Computed values

Calculations on a surface Ru atom (bonded to 9 Ru, and to Cl and Al of the adsorbate; level with the adsorbate-free surface's top heavy atom; one of 2 alike) beside intact adsorbed AlMeCl2 on bare Ru(0001) (coverage 0.99 per nm²) with RPBE ΔSCF on r2SCAN+rVV10 geometries (remark: its lab check passed, but had no case like this; at best metastable, as a reacted form is lower) yield an E$_{B}$(Ru 3d5/2) (E$_{F}$ = 0, calibrated to one experimental line) of 279.79 eV and a Ru 3d5/2 binding energy shift relative to the substrate peak of -0.21 eV.